DFT results

## wurtzite AlN (P63mc), Ca on Al's site next to Ca on Al's site, charge -1, spin 1/2, about Cs symmetry, nucleus: Ca with 4 N at 2.18 to 2.24 Å, part of the defect, 2.21 Å from the atom with the most spin
PBEsol on HSE06 geometries results
remark: the isotropic part lacks core polarization
isotropic ⁴³Ca hyperfine coupling a: 4.89 MHz
anisotropic ⁴³Ca hyperfine constant b (A∥ = a + 2b): -7.02 MHz